First-principles data

L10 CoPt in P4/mmm, Be substituting for Co, 1 in 16 by r²SCAN (remark: doubtful: it includes the strain energy of another functional's geometry) => substitution energy E_sub -0.57 eV
B11 TiAg in P4/nmm, point defect W_Ti, 1 in 16 by PET-OMAD-S (machine-learned potential) => substitution energy E_sub 0.89 eV
KLi3Ta4O12 in Im-3, S substituting for O, 1 in 24 by SevenNet-l3i5+D3(BJ) (machine-learned potential) => substitution energy E_sub 4.01 eV
stibnite Sb2S3, point defect As_S (3-fold site), 1 in 24 by rev-vdW-DF2 (remark: doubtful: it includes the strain energy of another functional's geometry) => substitution energy E_sub 1.62 eV
Sc3IrGa3 in C2/m, Sn substituting for Ga (next to 1 Ga and 3 Ir), 1 in 18 by GGA-PBEsol => substitution energy E_sub 0.36 eV
Zr3Cu4Si4 in C2/m, Ta substituting for Zr (12-fold site), 1 in 9 by HSE => substitution energy E_sub 1.55 eV
AcHBrI in R3m, point defect Se_Br, 1 in 7 by PET-OMat-S+D3(BJ) (machine-learned potential) => substitution energy E_sub 1.73 eV
Cd10SSe5Te4 in P1, point defect As_Te (site 1 of 4), 1 in 8 by GGA-PBEsol => substitution energy E_sub 1.24 eV